Simulation summary

| crystal | symmetry | method | result |
|---|---|---|---|
| Ta2Mn | I4/mmm | HSEsol+SOC | volume per atom 15.2 Å3/atom |
| Cs2ScI5 | P4/mmm | PET-OMAD-S (machine-learned potential) | volume per atom 47.3 Å3/atom |
| L21 Ni2CuSn | - | HSEsol | DOS near E_F (about ±0.2 eV) 0.357 states/eV per atom; Fermi-surface average of v_F 9.302 10⁵ m/s |
| CClN | R3m | HSE06+D3 | calculated smallest valence-to-conduction band gap at the same k-point 7.687 eV; hole eff. mass (directional harmonic avg.) 1.997 m₀ |